Calculated properties

gallium(III) nitride (GaN) (space group #186), (0001) intrinsic stacking fault with ...ABABCACA... stacking, n-type, carrier concentration 2×10²⁰ cm⁻³; r2SCAN; expansion normal to the fault 0.008 Å
aluminum nitride (AlN) (space group #186), (0001) I3 (T2) stacking fault; r2SCAN; expansion normal to the fault 0.072 Å; step in an electron's potential energy across the fault (going towards the cation face) -0.577 eV
Pd (space group Fm-3m), intrinsic stacking fault on (111), under 3% tensile strain along the plane's normal, counting the work against that constant stress; r2SCAN (remark: rough); expansion normal to the fault 0.05 Å
AuCu3 (space group #221), (111) coherent twin boundary, in-plane biaxial strain of −2% (negative = compressive); r2SCAN (remark: rough); expansion normal to the fault 0.01 Å